cubic Co9S8 in #225, +2% biaxial strain in the (001) plane
functional: DFT-r2SCAN
density of states within about 0.4 eV of the Fermi level: 0.449 states/eV per atom
energy relative to the unstrained cell: 8.277 meV/atom
mean in-plane stress, positive in tension: 4.876 GPa

orthorhombic Hf3Ni2Si3 in #63, +0.8% biaxial strain in the (010) plane
functional: DFT-PBEsol
density of states within about 0.4 eV of the Fermi level: 0.524 states/eV per atom
energy relative to the unstrained cell: 1.680 meV/atom
mean in-plane stress, positive in tension: 2.243 GPa